Computed values

ωB97M-V/SMD//B3LYP-D4 predicts that HF attack with Si–N bond breaking at the SiF<sub>2</sub>-NH site of a SiF<sub>2</sub>NH(SiH<sub>2</sub>NH)<sub>2</sub> ring cluster representing silicon nitride in aqueous medium (3 extra explicit H2O, [etchant] = 1 M, associative alternative to the lowest pathway found) (remark: this method missed its lab check; ωB97M-V's Si-N barriers are far below those from measured etch rates) has a Gibbs free energy of activation ΔG‡ at 25 °C for the greatest climb from the reactants or any previously reached minimum of 56.8 kJ mol⁻¹.